DFT results

DFT-PBEsol gives BaGaAlSe4 (P4/nbm) (-1.5% biaxial strain in the (001) plane) an energy relative to the unstrained cell of 2.854 meV/atom and a mean in-plane stress, positive in tension of -0.964 GPa. DFT (r2SCAN) predicts that Bi1 Nb1 O4 (Cmc2$_{1}$, no. 36) (+2% biaxial strain in the (001) plane, other dimensions held) has an energy relative to the unstrained cell of 9.709 meV/atom and a mean in-plane stress, positive in tension of 5.410 GPa. DFT (LDA) gives Ag1 N1 Ni3 (Pm-3m, no. 221) (+3% biaxial strain in the (001) plane, other dimensions held) (remark: doubtful) an energy relative to the unstrained cell of 29.07 meV/atom and a mean in-plane stress, positive in tension of 13.88 GPa. r2SCAN+D3(BJ) predicts that CdI2-type NiO$_{2}$ (+1.5% shear strain between [11-20] and [0001]) has an energy relative to the unstrained cell of 0.071 meV/atom and a shear stress of 0.153 GPa. DFT-PBEsol gives β-HgS (F-43m, no. 216) (+1% biaxial strain in the (001) plane) an energy relative to the unstrained cell of 0.577 meV/atom and a mean in-plane stress, positive in tension of 0.390 GPa. DFT-PBEsol predicts that In2Al4P3As3 (P3m1) (-2% biaxial strain in the (0001) plane) has an energy relative to the unstrained cell of 9.184 meV/atom and a mean in-plane stress, positive in tension of -3.244 GPa. SCAN+rVV10 predicts that zinc-blende CdS (+4.5% shear strain between [110] and [001]) has an energy relative to the unstrained cell of 4.332 meV/atom and a shear stress of 1.113 GPa. r2SCAN+D3(BJ) predicts that Al2 S4 Sr1 (I422, no. 97) (+0.8% biaxial strain in the (110) plane) has an energy relative to the unstrained cell of 0.968 meV/atom and a mean in-plane stress, positive in tension of 0.831 GPa. DFT-PBEsol gives F6 Sr1 Ti1 (R-3m, no. 166) (-1.5% biaxial strain in the (0001) plane) an energy relative to the unstrained cell of 2.574 meV/atom and a mean in-plane stress, positive in tension of -2.259 GPa. DFT (r2SCAN) predicts that Ge3Si7 (Imm2) (-0.5% uniaxial strain along [010]) has an energy relative to the unstrained cell of 0.271 meV/atom and a uniaxial stress, positive in tension of -0.836 GPa. rSCAN predicts that Na1 P1 Rb2 (P6$_{3}$/mmc, no. 194) (+1.5% biaxial strain in the (0001) plane, other dimensions held) has an energy relative to the unstrained cell of 1.576 meV/atom and a mean in-plane stress, positive in tension of 0.618 GPa. r2SCAN+D3(BJ) gives 1T-SnSe$_{2}$ (+3% biaxial strain in the (0001) plane) an energy relative to the unstrained cell of 17.42 meV/atom and a mean in-plane stress, positive in tension of 3.392 GPa. DFT (r2SCAN) predicts that Al1 N2 Sc1 (P3m1, no. 156) (-2.4% biaxial strain in the (0001) plane) has an energy relative to the unstrained cell of 13.05 meV/atom and a mean in-plane stress, positive in tension of -7.181 GPa. DFT (LDA) predicts that Al3 As1 In1 P3 (Pmm2, no. 25) (-0.75% biaxial strain in the (001) plane) has an energy relative to the unstrained cell of 0.909 meV/atom and a mean in-plane stress, positive in tension of -0.907 GPa. DFT (r2SCAN) predicts that GaBP2 (R3m) (+1.5% biaxial strain in the (10-10) plane, other dimensions held) has an energy relative to the unstrained cell of 6.501 meV/atom and a mean in-plane stress, positive in tension of 4.270 GPa. SevenNet-l3i5 (machine-learned potential) gives Cl2 Cu1 K1 (R-3m, no. 166) (+2% biaxial strain in the (0001) plane, other dimensions held) an energy relative to the unstrained cell of 1.384 meV/atom and a mean in-plane stress, positive in tension of 0.273 GPa.